Computed values

| formula | space group | system | method | remark | result |
|---|---|---|---|---|---|
| hydroxylated monoclinic HfO2(-111), with 2.3 terminal OH and 2.3 bridging OH per nm² | - | reaction O-H* + Ta(NtBu)(NEt2)3 → O-Ta(NtBu)(NEt2)2* + HNEt2 (first ligand exchange), 1.31 nm² cell | RPBE//r2SCAN+rVV10 | not checked against measurements | E_ads before reaction (negative = bound) 1.64 eV; ΔE_rxn from the separated reactants to the separated products 0.56 eV; energy change from the separated reactants to the separated products, at the energetically preferred site found 0.32 eV; reaction energy from separated reactants to adsorbed products, before desorption 1.13 eV; E_des of the gaseous product -0.57 eV |
| Si(100)-(2×1) with two H atoms per dimer, one at each end | - | C atom (in C5H13AlO; bonded to 3 H and C; one of 2 alike) of reacted AlMe2(OiPr) (inserted into a surface Si-Si bond), 0.85 nm⁻² coverage | r2SCAN+rVV10 | other products may be lower | C-H bond distance 1.09 Å; C–C bond length 1.51 Å; height relative to the topmost heavy atom of the surface before adsorption 2.9 Å |
| Ga-site-doped GaAs (F-43m) with 3.4×10²⁰ Be atoms per cm³ (1.56% of that sublattice) | - | periodic neutral impurities, r2SCAN lattice of the undoped host, spin-orbit coupling neglected | TASK on r2SCAN geometries | not checked against measurements | hole–dopant scattering potential (rms matrix element × cell volume) for states 0.48 Å⁻¹ apart and 0.20 eV from the band edge 23 eV Å³ |
| gas-phase ligand exchange Rh(acac)3 + BH3 → RhH(acac)2 + BH2OC(CH3)(CHC(CH3)(O)) | - | acac: acetylacetonate | ωB97M-V//ωB97X-D3(BJ) | - | Eckart tunneling correction factor for the highest transition state at 100 °C 1; Eckart tunneling correction factor for the highest transition state at 200 °C 1; Eckart tunneling correction factor for the highest transition state at 300 °C 1; Eckart tunneling correction factor for the highest transition state at 400 °C 1 |
| Nb2CS2 | R-3m | r2SCAN structure | LAK | without dispersion, so weakly bound layers or chains may lie too far apart | average Fermi velocity 5.93 ×10⁵ m/s |
| Σ57 (774)[1-10] symmetric tilt grain boundary in bcc Ta | - | - | r2SCAN meta-GGA | this method missed its lab check | grain-boundary energy γGB 1.483 J m-2; excess volume per area, ΔV/A 0.13 Å |
| wurtzite AlN co-doped with Li (8.33% of cation sites) and Si (16.7% of cation sites) | - | stress-free, Al36Si8Li4N48 SQS supercell, one configuration | DFT-LDA | - | longitudinal acoustic velocity along c (open circuit) 10.82 km/s |
| gas-phase dissociative ionization e⁻ + Hdmae → dmae + H⁺ + 2 e⁻ | - | parent molecule: 2-dimethylaminoethanol, dmae: 2-dimethylaminoethoxyl radical | B2GP-PLYP-D3(BJ)//ωB97X-D3(BJ) | this method's mean absolute error is over its lab check's limit | thermochemical threshold Eth(0 K) 18.00 eV |